gaseous ZnEt(SH), name: ethyl(sulfanyl)zinc
functional: binary-encounter-Bethe (BEB) theory on Hartree-Fock orbitals with an ωB97M-V threshold
remark: not checked against measurements
total electron ionization (EI) cross-section maximum: 12.4 Å²
electron energy at the ionization cross section maximum: 70 eV

gaseous GaFBr2, name: dibromofluorogallium
functional: binary-encounter-Bethe (BEB) theory on Hartree-Fock orbitals with an ωB97M-V threshold
remark: not checked against measurements
total electron ionization (EI) cross-section maximum: 10.5 Å²
electron energy at the ionization cross section maximum: 74 eV